{"compound": "tetragonal Sc₂PdAu", "space_group": "P4/mmm, tetragonal", "system": "Zr on the Sc site (Zr_Sc), sublattice concentration 1/16", "method": "DFT-PBEsol", "DOS within ~0.4 eV of EF [states/eV per atom]": 0.819}